Calculated properties

r²SCAN predicts that Al,Ce-codoped polar orthorhombic (Pca2_1) Hf₀.₅Zr₀.₅O₂ with Al on 12.5% and Ce on 6.25% of the cation sites and compensating vacancies on 3.12% of the O sites (zero external stress, one Hf₁₃Zr₁₃Al₄Ce₂O₆₂ SQS supercell, one domain, index 1 for the long axis and 3 for the polar axis, pointing along P relative to fluorite) (remark: not checked against measurements; the polar phase is strongly distorted; uncertain, as one strain is very soft) has a d33 of -3.0 pm/V, a d31 of -5.9 pm/V, a d32 of -5.6 pm/V, a d15 of -3.7 pm/V and a d24 of 13.1 pm/V.